First-principles data

- ThReCN$_2$ (space group P4/mmm): r2SCAN, intrinsic part, bands filled at 300 K intrinsic spin Hall conductivity calculated with r²SCAN -185 ħ/e S/cm, σ$_{SH}$ (r2SCAN, spin ∥ spin current) 130 ħ/e S/cm